| Crystal | Space group | Theory | Computed band gap [eV] |
|---|---|---|---|
| VIn7Se20 | P1 | HSE06 | 1.99 |
| RuCa2Ge2 | C2/m | HSE06 | 0.00 |
| GaNi2Zr2Sb | I-42d | r²SCAN+rVV10 | 0.72 |
| bismuth arsenate | P21/c | HSE06 | 4.82 |